First-principles data

We ran DFT-LDA on NaLi2P in Fm-3m, #225 and found that its E_f is -0.6 eV/atom.
We ran MACE-MPA-0 (machine-learned potential) on ScYAlN3 in P3m1, #156 and found that its atomic volume is 12 Å³ per atom.
When IrRhAl2 in P4/mmm (2 + 2 superlattice) is calculated with RPBE, the atomic volume is 14 Å³ per atom.
When ordered Rb0.25K0.75I in Pm-3m, #221 is calculated with DFT (PBE), the formation energy referenced to the Fm-3m phases of KI and RbI is 5.134 meV/atom.